Simulation summary

Formula & Symmetry & System & Functional & Remark & Result \\
\hline
RuAl2 & Fddd & Co substituting for Ru, 1 in 8 & r²SCAN & - & net spin moment of the cell 1 μB; largest spin moment on one atom 0.893 μB \\
Ta2W2TiC5 & I4/mmm & (110) surface, 4.4 Å film & GGA-PBEsol & - & density of states within about 0.2 eV of the Fermi level 0.435 states/eV per atom \\
NbSiC$_2$(11$\bar{2}$0) & R3m, No. 160 & d$_{slab}$ = 4.8 Å & GGA-PBE & doubtful: it includes the strain energy of another functional's geometry & surface energy 1.76 J/m² \\
Si$_2$CN$_4$(100) & Aea2, No. 41 & d$_{slab}$ = 11.0 Å & GGA-PBEsol & - & surface energy 1.32 J/m² \\